Task: estimate the r2SCAN meta-GGA result for Ca₂Pd₃Cd (R3̄m, rhombohedral).
Answer: volumetric mass density 7.07 g/cc, energy above the convex hull of competing phases 0 meV per atom, cohesive energy (E_coh) 3.59 eV/atom and N(EF) 0.32 per eV per atom